Calculated properties

| Compound | Space group | Method | Remark | Formation energy per atom [eV per atom] |
|---|---|---|---|---|
| RbTaSI4 | C2 | PET-OMat-S+D3(BJ) (machine-learned potential) | - | -1.1 |
| Ti5Cr | P4/mmm, no. 123 | PET-OMat-S (machine-learned potential) | - | 0.1 |
| SrCo2Pb2 | I4/mmm, no. 139 | hybrid DFT (HSE06) | - | 0.3 |
| MnAu4 | C2/m | hybrid DFT (HSE06) | not the ground state | -0.2 |
| SnPbSi2O8 | C2/m | DFT (PBEsol) | - | -1.9 |
| BaSnF4 | Amm2, no. 38 | RPA@r2SCAN | - | -3.2 |
| CsTlHfF6 | P312, no. 149 | SCAN | - | -3.4 |
| Ru3Ir | Pmm2, no. 25 | DFT (r2SCAN) | - | 0.0 |
| Cs2NaAsBrCl5 | I4mm, no. 107 | DFT (r2SCAN) | - | -1.7 |
| Ru2Ga3 | I4/mmm, no. 139 | rev-vdW-DF2 | - | -0.3 |
| NaScCdF6 | P3, no. 143 | r2SCAN+SOC | - | -3.4 |
| SnGe9 | I-4m2, no. 119 | vdW-DF-cx | - | 0.0 |
| Ti4RuIrSi4 | C2/m, no. 12 | vdW-DF2 | - | -0.5 |
| TiPdPt | P63/mmc | RPA@r2SCAN | - | -0.8 |
| Cd2Mg2S3Se | Pmm2, no. 25 | WC | - | -1.1 |
| Ti3Zn6Si2Ge | C2/m, no. 12 | DFT (PBEsol) | - | -0.4 |
| Re2SSe3 | P-3m1, no. 164 | SOGGA11 | doubtful: it includes the strain energy of another functional's geometry | 0.0 |
| RbLiNa2SeS | Imm2, no. 44 | DFT (PBEsol) | - | -1.0 |
| Ti3Mo3IrAl | R3, no. 146 | r2SCAN+D3(BJ) | - | -0.4 |
| Ti3V2WRh3Ga3 | Imm2 | r2SCAN+D3(BJ) | - | -0.6 |
| Ni2AgIn3 | Cmmm, no. 65 | r2SCAN+rVV10 | - | -0.1 |
| SrAlSnH | P3m1, no. 156 | PBEsol+D3(BJ) | - | -0.5 |
| PbCaF4 | I4_1/amd, no. 141 | PET-MAD-S 1.6 (machine-learned potential) | - | -3.4 |
| SrCaAuZn | Amm2, no. 38 | DFT (PBEsol) | - | -0.5 |
| YNi3Si2 | Cmmm, no. 65 | DFT (r2SCAN) | - | -0.7 |
| GeZr4S3Se7 | P3m1 | r2SCAN+D3(BJ) | - | -1.4 |
| Ge3S3Se2Te | P3m1, no. 156 | vdW-DF3-opt2 | - | -0.2 |
| Ti6TaSiC4 | P-6m2, no. 187 | DFT (PBEsol) | - | -0.8 |
| CrMn2Si | Fm-3m | mBEEF | - | -0.1 |
| Cd2PAt | I-42d, no. 122 | rev-vdW-DF2 | doubtful: it includes the strain energy of another functional's geometry | -0.3 |
| Mg3Zn3S4Se2 | P3m1, no. 156 | DFT (r2SCAN) | - | -1.3 |
| Ag3Si2 | R-3m, no. 166 | DFT (r2SCAN) | - | 0.3 |